Relaxed structures from a DFT study of the reaction O-H* + In(NMe2)3 → O-In(NMe2)2* + HNMe2 (first ligand exchange) on α-cristobalite SiO2(101) with 4.9 single silanols per nm²

They can include metastable forms, forms that only their symmetry keeps from distorting, and reference structures, such as a clean host or a free molecule. Many lattices were held, and may come from another functional. Learned potentials proposed many of the starting structures, and made any amorphous part.

A slab (6 C, 34 H, 1 In, 3 N, 64 O and 32 Si atoms), relaxed in r2SCAN+rVV10 with the first 40 atoms held:
140
Lattice="12.8567 0 0 -2.0524 12.6918 0 0 0 27.5" pbc="T T F"
H 7.08 2.814 6
H 3.353 5.987 6
H -0.375 9.16 6
H 8.755 12.333 6
H 1.73 0.184 6.474
H 10.859 3.357 6.474
H 7.132 6.53 6.474
H 3.405 9.703 6.474
O 5.86 1.102 7.332
O 2.133 4.275 7.332
O 11.262 7.448 7.332
O 7.535 10.621 7.332
Si 6.589 2.542 7.355
Si 2.862 5.715 7.355
Si -0.866 8.888 7.355
Si 8.264 12.061 7.355
Si 2.254 0.295 7.843
O 9.267 0.518 7.773
Si 11.383 3.467 7.843
O 5.539 3.691 7.773
Si 7.656 6.64 7.843
O 1.812 6.864 7.773
Si 3.929 9.813 7.843
O 10.941 10.037 7.773
O 0 2.816 7.898
O 9.129 5.989 7.898
O 5.402 9.162 7.898
O 1.675 12.335 7.898
Si 5.232 0.017 8.345
O 2.383 1.84 8.29
Si 1.505 3.19 8.345
O 11.512 5.013 8.29
Si 10.634 6.363 8.345
O 7.785 8.186 8.29
Si 6.907 9.536 8.345
O 4.058 11.358 8.29
O 7.806 2.577 8.414
O 4.078 5.75 8.414
O 0.351 8.923 8.414
O 9.481 12.096 8.414
Si 9.105 1.72 8.85
Si 10.776 11.238 8.846
O 10.408 2.675 8.866
Si 5.374 4.892 8.863
O 6.684 5.84 8.865
Si 1.647 8.071 8.853
O 2.961 9.009 8.865
O -0.776 12.191 8.865
O 5.325 0.647 9.822
O 1.555 3.818 9.83
O 10.675 6.976 9.835
O 6.935 10.145 9.842
O 10.524 10.66 10.329
O 8.921 1.147 10.353
O 5.155 4.351 10.374
O 1.389 7.559 10.365
O 1.819 11.57 11.096
Si 4.622 0.302 11.23
O 0.082 2.128 11.196
O 9.214 5.29 11.234
O 5.558 8.395 11.236
Si 0.9 3.525 11.268
Si 10.01 6.703 11.274
Si 6.31 9.826 11.294
O 3.594 1.51 11.536
O -0.099 4.741 11.63
O 8.997 7.91 11.616
O 5.257 11.006 11.662
Si 11.088 10.839 11.834
Si 9.405 1.339 11.884
Si 5.603 4.496 11.927
Si 1.9 7.743 11.888
O -0.301 10.201 11.939
O 3.363 7.08 12.015
O 10.88 0.742 12.132
O 7.1 3.913 12.114
O -1.648 12.404 12.234
Si 12.438 1.09 12.345
O 9.472 2.895 12.311
Si 1.198 10.7 12.348
O 5.767 0.299 12.387
O 2.045 3.467 12.411
Si 8.641 4.281 12.372
O 5.659 6.031 12.428
O 11.162 6.681 12.411
Si 4.891 7.467 12.404
O 2.024 9.27 12.41
O 7.478 9.869 12.416
Si 3.36 2.567 12.737
Si 5.061 12.189 12.735
O 8.374 0.505 12.823
Si -0.345 5.865 12.766
Si 8.826 9.038 12.77
O 10.068 10.069 12.827
O 4.604 3.606 12.851
O 0.885 6.912 12.857
O 1.325 11.544 13.679
O -0.173 1.786 13.806
O 8.804 4.991 13.836
O 5.026 8.219 13.8
H 3.203 0.748 14.01
H 0.74 1.714 14.128
O 3.061 1.722 14.096
H -0.412 4.189 14.237
O -0.594 5.138 14.207
H 9.709 5.092 14.159
H 8.362 7.443 14.247
O 8.723 8.337 14.23
O 4.908 11.508 14.245
H 3.061 6.286 14.468
H 1.981 10.755 14.682
H 5.67 11.693 14.812
H 1.151 8.51 14.937
In 4.262 9.304 15.319
H 7.218 9.928 15.304
C 2.968 6.201 15.551
N 2.28 10.173 15.585
H 3.166 5.163 15.844
H 1.945 6.453 15.834
C 1.178 9.213 15.771
H 0.226 9.754 15.792
H 4.848 6.85 15.914
N 3.912 7.125 16.21
H 6.931 11.452 16.208
C 6.939 10.339 16.276
H 3.09 11.894 16.496
C 2.266 11.196 16.648
H 1.324 11.753 16.594
H 1.294 8.664 16.71
N 5.69 9.779 16.746
H 7.761 10.104 16.969
H 2.356 10.741 17.638
C 3.853 7.018 17.676
H 3.969 5.98 18.007
H 2.884 7.382 18.026
C 5.316 10.357 18.018
H 5.176 11.455 17.988
H 4.647 7.628 18.109
H 4.388 9.921 18.4
H 6.1 10.165 18.769

A slab (6 C, 34 H, 1 In, 3 N, 64 O and 32 Si atoms), relaxed in r2SCAN+rVV10 with the first 40 atoms held:
140
Lattice="12.8567 0 0 -2.0524 12.6918 0 0 0 27.5" pbc="T T F"
H 7.08 2.814 6
H 3.353 5.987 6
H -0.375 9.16 6
H 8.755 12.333 6
H 1.73 0.184 6.474
H 10.859 3.357 6.474
H 7.132 6.53 6.474
H 3.405 9.703 6.474
O 5.86 1.102 7.332
O 2.133 4.275 7.332
O 11.262 7.448 7.332
O 7.535 10.621 7.332
Si 6.589 2.542 7.355
Si 2.862 5.715 7.355
Si -0.866 8.888 7.355
Si 8.264 12.061 7.355
Si 2.254 0.295 7.843
O 9.267 0.518 7.773
Si 11.383 3.467 7.843
O 5.539 3.691 7.773
Si 7.656 6.64 7.843
O 1.812 6.864 7.773
Si 3.929 9.813 7.843
O 10.941 10.037 7.773
O 0 2.816 7.898
O 9.129 5.989 7.898
O 5.402 9.162 7.898
O 1.675 12.335 7.898
Si 5.232 0.017 8.345
O 2.383 1.84 8.29
Si 1.505 3.19 8.345
O 11.512 5.013 8.29
Si 10.634 6.363 8.345
O 7.785 8.186 8.29
Si 6.907 9.536 8.345
O 4.058 11.358 8.29
O 7.806 2.577 8.414
O 4.078 5.75 8.414
O 0.351 8.923 8.414
O 9.481 12.096 8.414
Si 9.108 1.721 8.852
O 10.407 2.68 8.866
Si 5.376 4.89 8.857
O 6.68 5.846 8.867
Si 1.649 8.066 8.855
O 2.957 9.016 8.867
Si 10.782 11.239 8.853
O -0.776 12.198 8.866
O 5.27 0.664 9.819
O 1.519 3.862 9.806
O 10.643 6.993 9.831
O 6.905 10.159 9.834
O 8.947 1.148 10.358
O 5.181 4.31 10.357
O 1.428 7.505 10.354
O 10.594 10.672 10.356
Si 4.552 0.422 11.241
O 0.028 2.203 11.193
Si 0.825 3.619 11.232
O 1.731 11.693 11.203
O 9.095 5.398 11.25
Si 9.939 6.785 11.262
O 5.454 8.53 11.318
Si 6.233 9.951 11.284
O 3.533 1.643 11.522
O -0.198 4.825 11.561
O 8.96 8.028 11.58
O 5.22 11.179 11.582
Si 9.377 1.402 11.899
Si 5.595 4.514 11.91
Si 1.883 7.737 11.894
Si 11.072 10.898 11.89
O 3.343 7.091 12.132
O 10.848 0.823 12.234
O 9.472 2.978 12.243
O 7.073 3.925 12.214
O -0.321 10.306 12.171
O 5.696 6.079 12.29
O 2.018 9.291 12.281
O -1.698 12.474 12.257
O 5.71 0.463 12.389
Si 12.412 1.179 12.363
O 1.974 3.622 12.363
Si 8.62 4.34 12.388
O 11.079 6.764 12.413
Si 4.881 7.472 12.415
O 7.407 9.999 12.399
Si 1.241 10.714 12.426
Si 3.257 2.69 12.74
Si -0.429 5.925 12.73
Si 8.732 9.136 12.744
Si 5 12.3 12.733
O 8.301 0.634 12.831
O 4.556 3.686 12.845
O 0.816 6.947 12.833
O 10.002 10.137 12.845
O -0.089 1.875 13.807
O 1.571 11.399 13.813
H 0.875 2.006 13.939
O 8.876 5.007 13.86
O 5.027 8.103 13.905
O 2.877 1.919 14.085
H 9.803 5.013 14.142
O -0.745 5.156 14.137
H -0.412 4.253 14.215
H 8.689 7.472 14.24
H 5.917 8.338 14.197
O 8.425 8.396 14.162
O 4.845 11.614 14.197
H 4.153 10.946 14.287
H 5.565 2.213 14.382
H 0.908 0.17 14.855
H -0.597 10.588 15.143
In 3.701 0.285 15.157
N 5.43 2.008 15.373
H 3.974 3.526 15.545
H 7.056 0.675 15.595
H 7.5 2.405 15.655
N -0.604 12.618 15.684
C 6.747 1.66 15.939
H 5.637 4.07 15.875
H 2.274 10.137 15.878
C 4.924 3.246 15.996
C -0.862 11.204 16.003
H 10.94 11.043 16.256
H 1.181 1.854 16.486
H 3.782 10.56 16.725
C 1.028 0.812 16.778
C 2.678 10.62 16.773
H -0.23 10.923 16.848
N 2.185 11.975 16.895
H -0.028 0.669 17.034
H 6.668 1.645 17.025
H 4.78 3.068 17.064
H 2.371 10.015 17.644
H 1.639 0.589 17.657
H 4.44 0.971 18.134
C 2.711 12.618 18.07
H 3.816 12.606 18.126
H 2.353 12.113 18.984

A slab (6 C, 34 H, 1 In, 3 N, 64 O and 32 Si atoms), relaxed in r2SCAN+rVV10 with the first 40 atoms held:
140
Lattice="12.8567 0 0 -2.0524 12.6918 0 0 0 27.5" pbc="T T F"
H 7.08 2.814 6
H 3.353 5.987 6
H -0.375 9.16 6
H 8.755 12.333 6
H 1.73 0.184 6.474
H 10.859 3.357 6.474
H 7.132 6.53 6.474
H 3.405 9.703 6.474
O 5.86 1.102 7.332
O 2.133 4.275 7.332
O 11.262 7.448 7.332
O 7.535 10.621 7.332
Si 6.589 2.542 7.355
Si 2.862 5.715 7.355
Si -0.866 8.888 7.355
Si 8.264 12.061 7.355
Si 2.254 0.295 7.843
O 9.267 0.518 7.773
Si 11.383 3.467 7.843
O 5.539 3.691 7.773
Si 7.656 6.64 7.843
O 1.812 6.864 7.773
Si 3.929 9.813 7.843
O 10.941 10.037 7.773
O 0 2.816 7.898
O 9.129 5.989 7.898
O 5.402 9.162 7.898
O 1.675 12.335 7.898
Si 5.232 0.017 8.345
O 2.383 1.84 8.29
Si 1.505 3.19 8.345
O 11.512 5.013 8.29
Si 10.634 6.363 8.345
O 7.785 8.186 8.29
Si 6.907 9.536 8.345
O 4.058 11.358 8.29
O 7.806 2.577 8.414
O 4.078 5.75 8.414
O 0.351 8.923 8.414
O 9.481 12.096 8.414
Si 1.652 8.066 8.849
Si 9.109 1.721 8.854
O 10.407 2.682 8.862
Si 5.377 4.889 8.851
O 6.679 5.848 8.864
O 2.954 9.02 8.866
Si 10.78 11.238 8.854
O -0.775 12.194 8.865
O 5.222 0.661 9.825
O 1.519 3.859 9.807
O 10.663 7.014 9.821
O 6.909 10.165 9.831
O 5.193 4.289 10.341
O 1.465 7.471 10.342
O 8.958 1.16 10.363
O 10.579 10.66 10.35
O 0.066 2.21 11.24
Si 0.843 3.632 11.245
O 9.134 5.407 11.223
Si 9.959 6.801 11.249
Si 4.555 0.475 11.284
O 5.394 8.616 11.322
Si 6.228 10.008 11.284
O 1.705 11.759 11.31
O 3.563 1.714 11.599
O -0.189 4.841 11.556
O 8.964 8.031 11.562
O 5.272 11.269 11.577
Si 9.406 1.419 11.9
Si 5.643 4.555 11.873
Si 1.911 7.73 11.876
Si 11.065 10.888 11.88
O -0.333 10.261 12.131
O 10.874 0.827 12.22
O 9.519 3 12.229
O 7.112 3.953 12.176
O 5.768 6.14 12.151
O 3.367 7.106 12.196
O 2.036 9.296 12.216
O -1.68 12.46 12.229
O 5.737 0.52 12.391
Si 12.441 1.165 12.391
O 1.998 3.695 12.368
Si 8.657 4.355 12.365
O 11.098 6.792 12.403
Si 4.92 7.492 12.391
O 7.405 9.998 12.399
Si 1.209 10.686 12.435
Si -0.415 5.944 12.719
Si 8.728 9.134 12.728
Si 3.307 2.817 12.769
O 0.835 6.968 12.829
O 9.998 10.128 12.844
Si 5.017 12.348 12.771
O 8.331 0.684 12.851
O 4.588 3.819 12.853
O -0.095 1.831 13.849
O 8.905 5.045 13.831
O 5.174 8.024 13.914
O 1.436 11.239 13.909
H 0.852 1.849 14.084
H 9.827 5.019 14.13
O -0.721 5.194 14.14
H 6.106 8.188 14.121
O 8.399 8.366 14.136
O 2.914 2.149 14.176
H -0.37 4.298 14.233
H 8.688 7.446 14.199
O 4.77 11.64 14.179
H 2.456 8.701 14.594
H 3.579 1.574 14.74
H 6.242 1.801 14.978
In 2.997 11.686 15.212
C 2.306 8.605 15.668
H 1.028 10.167 15.733
N 4.509 0.946 15.821
H 5.194 2.938 15.83
H 5.392 9.677 15.819
C 5.6 1.916 15.856
H 1.542 7.843 15.857
H 3.246 8.294 16.121
N 1.892 9.915 16.216
H 5.363 11.968 16.276
H 6.231 1.84 16.757
C 5.37 10.039 16.847
H 2.769 0.424 16.877
N 4.775 11.383 16.871
C 3.64 1.079 16.982
H 3.262 2.109 17.055
H 6.389 10.04 17.253
H 4.764 9.364 17.455
C 1.662 9.863 17.664
H 4.138 0.847 17.94
H 0.923 9.096 17.921
H 1.312 10.834 18.022
H 6.423 0.273 18.194
H 2.598 9.619 18.17
C 4.731 11.937 18.224
H 5.719 11.921 18.704
H 4.046 11.35 18.84

A slab (6 C, 34 H, 1 In, 3 N, 64 O and 32 Si atoms), relaxed in r2SCAN+rVV10 with the first 40 atoms held:
140
Lattice="12.8567 0 0 -2.0524 12.6918 0 0 0 27.5" pbc="T T F"
H 7.08 2.814 6
H 3.353 5.987 6
H -0.375 9.16 6
H 8.755 12.333 6
H 1.73 0.184 6.474
H 10.859 3.357 6.474
H 7.132 6.53 6.474
H 3.405 9.703 6.474
O 5.86 1.102 7.332
O 2.133 4.275 7.332
O 11.262 7.448 7.332
O 7.535 10.621 7.332
Si 6.589 2.542 7.355
Si 2.862 5.715 7.355
Si -0.866 8.888 7.355
Si 8.264 12.061 7.355
Si 2.254 0.295 7.843
O 9.267 0.518 7.773
Si 11.383 3.467 7.843
O 5.539 3.691 7.773
Si 7.656 6.64 7.843
O 1.812 6.864 7.773
Si 3.929 9.813 7.843
O 10.941 10.037 7.773
O 0 2.816 7.898
O 9.129 5.989 7.898
O 5.402 9.162 7.898
O 1.675 12.335 7.898
Si 5.232 0.017 8.345
O 2.383 1.84 8.29
Si 1.505 3.19 8.345
O 11.512 5.013 8.29
Si 10.634 6.363 8.345
O 7.785 8.186 8.29
Si 6.907 9.536 8.345
O 4.058 11.358 8.29
O 7.806 2.577 8.414
O 4.078 5.75 8.414
O 0.351 8.923 8.414
O 9.481 12.096 8.414
Si 5.378 4.889 8.85
Si 1.653 8.07 8.849
Si 9.105 1.719 8.858
O 10.408 2.677 8.864
O 6.679 5.848 8.867
O 2.957 9.019 8.867
Si 10.78 11.239 8.855
O -0.775 12.195 8.866
O 5.257 0.675 9.808
O 1.527 3.831 9.826
O 10.665 7.004 9.825
O 6.9 10.168 9.831
O 5.174 4.29 10.336
O 8.922 1.161 10.363
O 1.469 7.503 10.355
O 10.585 10.672 10.357
Si 4.578 0.446 11.249
O 0.035 2.197 11.245
O 9.154 5.374 11.225
O 1.732 11.724 11.233
Si 0.847 3.598 11.264
Si 9.964 6.777 11.254
O 5.418 8.591 11.319
Si 6.221 10.008 11.286
O 3.542 1.663 11.527
O -0.153 4.831 11.583
O 8.963 8.003 11.569
O 5.241 11.241 11.596
Si 9.358 1.385 11.91
Si 5.628 4.526 11.871
Si 1.91 7.749 11.889
Si 11.064 10.893 11.892
O 7.103 3.938 12.148
O -0.32 10.299 12.143
O 10.834 0.785 12.181
O 5.74 6.106 12.184
O 3.367 7.128 12.214
O 9.495 2.965 12.261
O 2.019 9.305 12.299
O -1.704 12.463 12.268
O 5.729 0.522 12.369
Si 12.383 1.154 12.389
O 1.989 3.609 12.412
Si 8.647 4.33 12.366
O 11.109 6.775 12.403
Si 4.93 7.483 12.392
O 7.411 9.994 12.39
Si 1.224 10.737 12.43
Si 3.322 2.732 12.721
Si -0.403 5.938 12.735
Si 8.726 9.119 12.721
O 4.569 3.764 12.831
O 0.836 6.98 12.841
O 10.008 10.099 12.841
Si 4.967 12.315 12.811
O 8.303 0.635 12.863
O -0.211 1.846 13.849
O 8.871 5.047 13.823
O 5.206 8.031 13.911
O 1.5 11.386 13.856
O 3.006 1.942 14.111
H 6.144 8.198 14.101
O 8.374 8.353 14.126
H 3.298 1.017 14.164
H 0.71 1.804 14.15
H -0.404 4.28 14.237
H 9.772 4.982 14.171
O -0.685 5.202 14.165
H 8.666 7.434 14.195
O 4.696 11.588 14.187
H 1.559 8.905 14.38
H 3.212 7.371 15.061
H 6.325 10.267 15.26
In 3.048 10.985 15.277
N 1.815 8.926 15.365
H 1.587 6.821 15.513
C 2.347 7.59 15.688
H 0.095 10.082 15.7
H 4.589 8.818 15.9
H -0.11 8.349 16.065
C 0.578 9.201 16.122
C 6.076 10.117 16.308
N 4.669 9.69 16.422
H 0.412 12.166 16.361
H 3.208 1.052 16.654
H 2.641 7.551 16.738
H 6.748 9.376 16.759
H 6.205 11.071 16.822
N 2.437 12.059 16.934
C 3.189 0 16.989
H 0.824 9.4 17.167
H 5.535 1.204 17.257
H 4.425 12.427 17.526
C 5.476 0.165 17.628
C 4.3 9.448 17.825
H 3.232 9.245 17.907
H 2.796 0.003 18.02
H 4.871 8.616 18.254
H 4.503 10.35 18.404
H 5.252 0.226 18.708

A slab (4 C, 27 H, 1 In, 2 N, 64 O and 32 Si atoms), relaxed in r2SCAN+rVV10 with the first 40 atoms held:
130
Lattice="12.8567 0 0 -2.0524 12.6918 0 0 0 27.5" pbc="T T F"
H 7.08 2.814 6
H 3.353 5.987 6
H -0.375 9.16 6
H 8.755 12.333 6
H 1.73 0.184 6.474
H 10.859 3.357 6.474
H 7.132 6.53 6.474
H 3.405 9.703 6.474
O 5.86 1.102 7.332
O 2.133 4.275 7.332
O 11.262 7.448 7.332
O 7.535 10.621 7.332
Si 6.589 2.542 7.355
Si 2.862 5.715 7.355
Si -0.866 8.888 7.355
Si 8.264 12.061 7.355
Si 2.254 0.295 7.843
O 9.267 0.518 7.773
Si 11.383 3.467 7.843
O 5.539 3.691 7.773
Si 7.656 6.64 7.843
O 1.812 6.864 7.773
Si 3.929 9.813 7.843
O 10.941 10.037 7.773
O 0 2.816 7.898
O 9.129 5.989 7.898
O 5.402 9.162 7.898
O 1.675 12.335 7.898
Si 5.232 0.017 8.345
O 2.383 1.84 8.29
Si 1.505 3.19 8.345
O 11.512 5.013 8.29
Si 10.634 6.363 8.345
O 7.785 8.186 8.29
Si 6.907 9.536 8.345
O 4.058 11.358 8.29
O 7.806 2.577 8.414
O 4.078 5.75 8.414
O 0.351 8.923 8.414
O 9.481 12.096 8.414
Si 9.109 1.72 8.852
O 10.407 2.679 8.866
Si 5.378 4.893 8.857
O 6.681 5.848 8.864
Si 1.651 8.066 8.855
O 2.956 9.02 8.864
Si 10.775 11.236 8.851
O -0.775 12.188 8.866
O 5.235 0.643 9.84
O 1.519 3.838 9.818
O 10.656 7.005 9.824
O 6.952 10.182 9.819
O 10.518 10.648 10.331
O 8.943 1.143 10.357
O 5.194 4.34 10.365
O 1.466 7.491 10.355
O 0.078 2.165 11.244
O 9.187 5.341 11.23
O 5.463 8.508 11.194
Si 6.262 9.914 11.24
O 1.689 11.701 11.246
Si 4.534 0.414 11.281
Si 0.855 3.59 11.262
Si 9.977 6.757 11.259
O 3.58 1.658 11.643
O -0.175 4.797 11.584
O 8.95 7.961 11.589
O 5.237 11.126 11.554
Si 9.414 1.367 11.893
Si 5.646 4.551 11.908
Si 1.916 7.73 11.895
Si 11.039 10.839 11.853
O -0.362 10.18 12.006
O 10.879 0.774 12.194
O 7.121 3.945 12.169
O 3.393 7.128 12.164
O -1.678 12.404 12.221
O 9.49 2.931 12.277
O 5.768 6.121 12.292
O 2.029 9.293 12.266
O 5.722 0.385 12.411
Si 12.449 1.113 12.389
O 2.013 3.638 12.38
Si 8.671 4.317 12.383
O 11.127 6.773 12.398
Si 4.941 7.502 12.365
O 7.396 9.942 12.393
Si 1.144 10.657 12.387
Si -0.397 5.916 12.736
Si 8.724 9.078 12.741
Si 5.029 12.259 12.675
O 8.335 0.566 12.815
Si 3.319 2.771 12.813
O 0.865 6.924 12.831
O 9.988 10.077 12.832
O 4.603 3.774 12.86
O -0.111 1.768 13.85
O 8.92 5.012 13.84
O 5.204 8.264 13.796
O 1.247 11.319 13.822
H 0.821 1.757 14.132
H 6.112 8.186 14.131
O 4.761 11.476 14.124
O 2.96 2.119 14.227
H 9.836 4.979 14.157
O -0.743 5.19 14.156
O 8.359 8.345 14.153
H 5.032 10.541 14.151
H -0.322 4.34 14.332
H 8.72 7.461 14.297
H 6.275 1.634 14.613
H 3.663 1.572 14.807
H 2.915 8.063 15.241
In 2.676 11.572 15.236
H 1.343 8.889 15.255
C 5.877 1.699 15.628
N 4.647 0.914 15.751
H 5.651 2.757 15.818
C 2.228 8.665 15.857
H 6.661 1.391 16.334
N 2.835 9.887 16.356
H 4.804 9.083 16.587
H 1.905 8.036 16.7
C 4.048 1.11 17.077
C 4.021 9.628 17.145
H 3.119 0.54 17.163
H 3.803 2.171 17.215
H 4.46 10.559 17.517
H 4.714 0.81 17.898
H 3.768 9.01 18.02

A slab (4 C, 27 H, 1 In, 2 N, 64 O and 32 Si atoms), relaxed in r2SCAN+rVV10 with the first 40 atoms held:
130
Lattice="12.8567 0 0 -2.0524 12.6918 0 0 0 27.5" pbc="T T F"
H 7.08 2.814 6
H 3.353 5.987 6
H -0.375 9.16 6
H 8.755 12.333 6
H 1.73 0.184 6.474
H 10.859 3.357 6.474
H 7.132 6.53 6.474
H 3.405 9.703 6.474
O 5.86 1.102 7.332
O 2.133 4.275 7.332
O 11.262 7.448 7.332
O 7.535 10.621 7.332
Si 6.589 2.542 7.355
Si 2.862 5.715 7.355
Si -0.866 8.888 7.355
Si 8.264 12.061 7.355
Si 2.254 0.295 7.843
O 9.267 0.518 7.773
Si 11.383 3.467 7.843
O 5.539 3.691 7.773
Si 7.656 6.64 7.843
O 1.812 6.864 7.773
Si 3.929 9.813 7.843
O 10.941 10.037 7.773
O 0 2.816 7.898
O 9.129 5.989 7.898
O 5.402 9.162 7.898
O 1.675 12.335 7.898
Si 5.232 0.017 8.345
O 2.383 1.84 8.29
Si 1.505 3.19 8.345
O 11.512 5.013 8.29
Si 10.634 6.363 8.345
O 7.785 8.186 8.29
Si 6.907 9.536 8.345
O 4.058 11.358 8.29
O 7.806 2.577 8.414
O 4.078 5.75 8.414
O 0.351 8.923 8.414
O 9.481 12.096 8.414
Si 9.109 1.72 8.852
O 10.407 2.679 8.866
Si 5.378 4.893 8.857
O 6.682 5.848 8.865
Si 1.651 8.066 8.855
O 2.955 9.02 8.864
Si 10.776 11.236 8.851
O -0.775 12.189 8.866
O 5.232 0.643 9.839
O 1.517 3.838 9.818
O 10.655 7.004 9.825
O 6.95 10.181 9.82
O 10.523 10.649 10.332
O 8.945 1.145 10.358
O 5.194 4.34 10.365
O 1.466 7.491 10.354
O 0.074 2.167 11.246
O 9.183 5.343 11.232
O 5.459 8.509 11.198
Si 6.26 9.915 11.241
O 1.687 11.702 11.25
Si 4.532 0.416 11.281
Si 0.851 3.592 11.261
Si 9.975 6.758 11.259
O 3.577 1.66 11.642
O -0.179 4.799 11.582
O 8.948 7.963 11.588
O 5.235 11.127 11.556
Si 9.414 1.369 11.894
Si 5.645 4.551 11.908
Si 1.915 7.729 11.895
Si 11.04 10.841 11.855
O -0.361 10.183 12.017
O 10.878 0.776 12.199
O 7.119 3.944 12.172
O 3.391 7.126 12.168
O -1.678 12.407 12.224
O 9.489 2.932 12.278
O 5.768 6.121 12.292
O 2.029 9.291 12.266
O 5.721 0.39 12.409
Si 12.448 1.115 12.392
O 2.009 3.641 12.38
Si 8.669 4.318 12.385
O 11.123 6.774 12.399
Si 4.938 7.502 12.368
O 7.392 9.942 12.395
Si 1.147 10.656 12.391
Si -0.4 5.917 12.736
Si 8.723 9.08 12.741
Si 5.026 12.262 12.675
O 8.333 0.568 12.815
Si 3.315 2.775 12.811
O 0.862 6.924 12.831
O 9.986 10.08 12.831
O 4.599 3.776 12.859
O 8.92 5.013 13.842
O 5.2 8.26 13.8
O 1.26 11.314 13.827
O -0.11 1.769 13.853
H 0.824 1.761 14.131
H 6.109 8.183 14.133
O 4.754 11.483 14.125
O 2.954 2.124 14.225
H 9.837 4.979 14.157
O -0.745 5.19 14.155
O 8.361 8.346 14.153
H 5.031 10.55 14.156
H -0.319 4.343 14.332
H 8.722 7.462 14.295
H 6.27 1.653 14.582
H 3.664 1.586 14.808
In 2.675 11.596 15.246
H 1.377 8.903 15.305
H 2.956 8.093 15.359
C 5.884 1.725 15.601
N 4.656 0.941 15.745
H 5.661 2.785 15.787
C 2.245 8.705 15.939
H 6.675 1.421 16.301
N 2.824 9.948 16.419
H 4.801 9.178 16.706
H 1.905 8.097 16.79
C 4.072 1.15 17.075
H 3.145 0.579 17.179
H 3.827 2.212 17.204
C 4 9.726 17.234
H 4.419 10.673 17.589
H 4.749 0.859 17.891
H 3.741 9.128 18.121

A slab (4 C, 27 H, 1 In, 2 N, 64 O and 32 Si atoms), relaxed in r2SCAN+rVV10 with the first 40 atoms held:
130
Lattice="12.8567 0 0 -2.0524 12.6918 0 0 0 27.5" pbc="T T F"
H 7.08 2.814 6
H 3.353 5.987 6
H -0.375 9.16 6
H 8.755 12.333 6
H 1.73 0.184 6.474
H 10.859 3.357 6.474
H 7.132 6.53 6.474
H 3.405 9.703 6.474
O 5.86 1.102 7.332
O 2.133 4.275 7.332
O 11.262 7.448 7.332
O 7.535 10.621 7.332
Si 6.589 2.542 7.355
Si 2.862 5.715 7.355
Si -0.866 8.888 7.355
Si 8.264 12.061 7.355
Si 2.254 0.295 7.843
O 9.267 0.518 7.773
Si 11.383 3.467 7.843
O 5.539 3.691 7.773
Si 7.656 6.64 7.843
O 1.812 6.864 7.773
Si 3.929 9.813 7.843
O 10.941 10.037 7.773
O 0 2.816 7.898
O 9.129 5.989 7.898
O 5.402 9.162 7.898
O 1.675 12.335 7.898
Si 5.232 0.017 8.345
O 2.383 1.84 8.29
Si 1.505 3.19 8.345
O 11.512 5.013 8.29
Si 10.634 6.363 8.345
O 7.785 8.186 8.29
Si 6.907 9.536 8.345
O 4.058 11.358 8.29
O 7.806 2.577 8.414
O 4.078 5.75 8.414
O 0.351 8.923 8.414
O 9.481 12.096 8.414
Si 10.779 11.238 8.849
Si 9.108 1.722 8.85
O 10.409 2.678 8.863
Si 5.377 4.891 8.857
O 6.681 5.846 8.865
Si 1.644 8.067 8.852
O 2.957 9.011 8.868
O -0.774 12.191 8.866
O 5.27 0.619 9.838
O 1.555 3.836 9.821
O 10.668 7.01 9.822
O 6.93 10.145 9.842
O 10.558 10.659 10.34
O 8.94 1.155 10.35
O 5.186 4.317 10.357
O 1.369 7.529 10.35
O 0.151 2.106 11.197
O 9.219 5.32 11.203
Si 4.648 0.342 11.3
Si 0.907 3.537 11.26
Si 10.013 6.729 11.261
O 5.494 8.488 11.301
Si 6.283 9.901 11.3
O 1.826 11.607 11.296
O 3.599 1.536 11.615
O -0.142 4.714 11.614
O 8.99 7.919 11.637
O 5.288 11.12 11.659
Si 9.438 1.368 11.877
Si 5.663 4.505 11.896
O 3.386 6.986 11.922
Si 1.922 7.647 11.864
Si 11.102 10.833 11.854
O -0.289 10.181 12
O 10.916 0.753 12.104
O 7.15 3.91 12.113
Si 12.469 1.09 12.346
O 9.554 2.936 12.264
O 5.754 6.059 12.318
O -1.623 12.392 12.264
O 5.814 0.402 12.413
O 2.063 3.546 12.391
Si 8.692 4.297 12.352
O 11.178 6.72 12.385
Si 4.882 7.426 12.381
O 2.067 9.182 12.381
O 7.462 9.909 12.422
Si 1.227 10.584 12.411
Si -0.369 5.845 12.749
O 8.404 0.599 12.834
Si 3.377 2.666 12.75
O 4.642 3.67 12.841
O 0.91 6.833 12.843
Si 8.797 9.065 12.761
O 10.062 10.066 12.834
Si 5.099 12.258 12.821
O -0.156 1.798 13.803
O 8.897 5.023 13.808
O 4.918 8.027 13.855
O 1.347 11.269 13.865
H 0.757 1.763 14.129
H 9.806 5.005 14.142
O 3.027 1.932 14.167
O -0.718 5.123 14.171
H 8.584 7.396 14.213
O 8.58 8.364 14.229
H 3.337 1.019 14.257
H -0.426 4.207 14.267
O 4.969 11.592 14.26
H 1.815 10.719 14.606
In 4.475 9.725 14.84
H 1.917 7.998 15.185
H 6.995 9.041 15.287
N 2.607 9.908 15.753
H 7.035 11.346 15.893
C 1.883 8.674 16.043
N 6.357 9.363 16.027
H 0.827 8.901 16.246
H 5.833 7.371 16.437
C 6.954 10.56 16.644
H 3.113 11.748 16.642
H 2.28 8.141 16.921
C 2.577 10.826 16.889
C 6.206 8.244 16.975
H 7.943 10.33 17.054
H 1.537 11.094 17.124
H 7.164 7.996 17.445
H 6.307 10.912 17.452
H 5.493 8.522 17.756
H 3.017 10.397 17.804
